When TlPt$_{2}$Se$_{3}$ in P-3m1, No. 164 is calculated with r²SCAN+rVV10, the B$_{0}$ is 42 GPa.

When an Al dopant on a Ge site (Al$_\text{Ge}$) in K2NiF4-type calcium orthogermanate in I4/mmm, No. 139 is calculated with the study of a defect (r²SCAN, against HSE06's band edges, with one trapped carrier's self-interaction removed), the E$_{f}$(defect) at E$_{F}$ = (E$_{V}$ + E$_{C}$)/2 for the most favorable chemical potentials is -1.26 eV.

When La$_{2}$ZnSi in P2$_{1}$/m, No. 11 is calculated with DFT (r2SCAN), the average formation energy E$_{f}$ for a vacancy set is 1.72 eV.

We ran hybrid DFT (HSE06) on shannonite (dilead oxycarbonate) and found that its calculated E$_{g}$^dir is 4.56 eV.

We ran DFT (r2SCAN) on BaZrTeO$_{6}$ in P-31c, No. 163 and found that its calculated E$_{g}$ is 3.5 eV.

We ran DFT (r2SCAN) on ScMg$_{2}$Ag in Cmcm, No. 63 and found that its net magnetic moment μ is 0.0 Bohr magnetons per atom.

When ordered BeTe$_{0.75}$Se$_{0.25}$ in I-42m, No. 121 is calculated with r²SCAN+rVV10, the G-modulus is 46 GPa and the elastic modulus is 112 GPa.

We ran r²SCAN+rVV10 on Sc$_{8}$HfN$_{6}$ in R-3, No. 148 and found that its G-modulus is 80 GPa and its elastic modulus is 201 GPa.

We ran r²SCAN+U on schafarzikite-type NiSb$_{2}$O$_{4}$ and found that its calculated E$_{g}$^dir is 2.44 eV.

We ran BEEF-vdW, on RPBE's structures on a (101)-oriented surface of Cu$_{6}$ZnAl$_{3}$ in P2$_{1}$/m, No. 11 and found that its energy of adsorption E$_{ad}$ of sulfur at the BEEF-vdW level is -1.22 eV.

We ran r²SCAN+U on Ni$_{2}$Mn$_{3}$O$_{8}$ in R-3m, No. 166 and found that its calculated density is 4.88 g/cm3 and its energy relative to the most stable decomposition products is 51 meV per atom.

We ran DFT (r2SCAN) on Hf$_{7}$WO$_{16}$ in P1, No. 1 and found that its B$_{0}$ is 235 GPa.

We ran hybrid DFT (HSE06) on double perovskite Ca$_{2}$ScSbO$_{6}$ and found that its calculated E$_{g}$^dir is 6.03 eV.

When La5Pb2As in Pbam (no spin) is calculated with r²SCAN+rVV10, the formation energy per atom is -0.9 eV/atom.

When MnFe3Al4 in P4/mmm is calculated with DFT (r2SCAN), the largest atomic magnetic moment is 2.98 μB, the J$_{s}$ is 0.06 T, the absolute value of the spin polarization at E$_{F}$ is 14 % and the energy of the lowest non-ferromagnetic order relative to the ferromagnetic state is -78 meV per magnetic atom.

When Pu$_{2}$In in P6$_{3}$/mmc, No. 194 is calculated with DFT (r2SCAN), the calculated density is 11.91 g/cm3, the energy relative to the most stable decomposition products is 72 meV per atom, the E$_{coh}$ is 3.29 eV/atom and the total density of states (TDOS) at E$_{F}$ is 1.17 per eV per atom.